Simulation summary

With r2SCAN+U, we obtain for NaBa3MoO6 in C2/c an average QTAIM charge of Na of 0.86 e, an average QTAIM charge of Ba of 1.54 e, an average QTAIM charge of Mo of 2.57 e and an average QTAIM charge of O of -1.34 e.
Calculations on ordered Ga0.5Al0.5Se in I4/mcm with r²SCAN yield a volumetric mass density of 4.43 g cm⁻³.
Calculations on Y2Te3 in R-3m with r2SCAN+rVV10 shifted to the HSE06 gap yield a calculated absorption onset relative to the band gap of 0.77 eV, a direct absorption onset at α = 10 μm⁻¹ of 2.43 eV, a direct contribution to the absorption coefficient at 589 nm of 0.00 per μm and an ideal solar conversion efficiency of a 0.5 micron thick PV cell without phonon-assisted absorption of 10.0 %.
With r²SCAN, we obtain for ZrRh2Si2 in I4/mmm a calculated energy gap of 0.0 eV.